DFT-r2SCAN gives Ba6ScAl3O12 (Amm2) a mean distance from Sc to its 5 nearest neighbours of 2.069 Å.